First-principles data

Q: What does r2SCAN give for Ca3Pt2Si2 in Pbcm, No. 57 (face: (1 0 0), rich: Si)?
A: The surface energy of the lowest termination of (100) at the Si-rich limit is 0.99 J/m² and the work function of the lowest termination of (100) at the Si-rich limit is 2.78 eV.